Computed values

Q: What does HSE06 hybrid DFT give for MgPbSe2 (magnesium lead selenide) (Pmn2_1)?
A: The formation energy per atom is -0.88 eV atom⁻¹.